Formula; Symmetry; System; Theory; Result
Al2PSb; R3m; Te substituting for Sb (site 2 of 2), 1 in 8; DFT (r2SCAN); "lattice constant a 4.121 Å; lattice constant c 40.30 Å; mean distance from the doped site to its 4 nearest neighbours 2.707 Å; change in volume per atom -0.298 %"
wurtz-stannite Ag2CdSiS4; -; Zn substituting for Ag (Zn_Ag), 1 in 8; DFT (r2SCAN); "lattice constant a 7.846 Å; lattice constant b 6.912 Å; lattice constant c 6.576 Å; mean distance from the doped site to its 4 nearest neighbours 2.385 Å; change in volume per atom 0.200 %"
VSe2; -; sheet; DFT (PBEsol); "lattice constant a 3.273 Å; height between the outermost atoms 3.184 Å"
tetragonal Fe15GaGe4; P4/mmm; Si substituting for Ge (Si_Ge) (site 2 of 2), 25% Si; DFT (r2SCAN); "lattice constant a 3.646 Å; lattice constant c 18.21 Å; mean distance from the doped site to its 12 nearest neighbours 2.550 Å; change in volume per atom -1.113 %"